Simulation summary

Calculations on SnZn14Cd6Mg14Se35 in No. 8 with HSEsol yield a volume of 25 Å³/atom. Calculations on CsZr12Si12Sb8Te4 in Fmmm with r2SCAN+rVV10 yield a volume of 24 Å³/atom. Calculations on Ba2BiRhO5 in Cmcm with r2SCAN+rVV10 yield a volume of 16 Å³/atom. Calculations on SnNaP in No. 186 with r2SCAN+rVV10 yield a volume of 25 Å³/atom. Calculations on TaSrF7 in No. 11 with r²SCAN yield a volume of 13 Å³/atom. Calculations on Ir7Mg4Si6 in No. 229 with r²SCAN yield a volume of 15 Å³/atom. Calculations on WCuN2 in No. 194 with r²SCAN yield a volume of 11 Å³/atom. With r²SCAN, we obtain for Ru2TaZrSbTe in No. 115 a volume of 20 Å³/atom.